DFT results

melilite-type Sm2Be2GeO7; r2SCAN meta-GGA (remark: signs depend on the cell's orientation); piezoelectric strain tensor component d14 2.7 pC/N; piezoelectric strain tensor component d36 2.2 pC/N
MgFeV(P2O7)2 (#1); r²SCAN+U and HSE06 (remark: signs depend on the cell's orientation); piezoelectric strain tensor component d31 1.8 pC/N; piezoelectric strain tensor component d32 0.3 pC/N; piezoelectric strain tensor component d33 0.1 pC/N; piezoelectric strain tensor component d34 -1.4 pC/N; piezoelectric strain tensor component d35 1.3 pC/N; piezoelectric strain tensor component d36 1.2 pC/N